With rSCAN, we obtain for SrHfCu2Sb4 (P4mm) (at 4 GPa) a density of states within about 0.2 eV of the Fermi level of 0.338 states/eV per atom.
With MACE-MPA-0 (machine-learned potential), we obtain for Te2MoO9 (P-3m1) a bulk modulus of 159 GPa.
With PET-MAD-S 1.6 (machine-learned potential), we obtain for InGaO3 (R3c, No. 161) (-1.6% biaxial strain in the (11-20) plane) an energy relative to the unstrained cell of 5.533 meV/atom and a mean in-plane stress, positive in tension of -5.228 GPa.
With GGA-PBEsol, we obtain for In3Al3P4As2 (Cm, No. 8) an electron effective mass of 0.14 electron masses.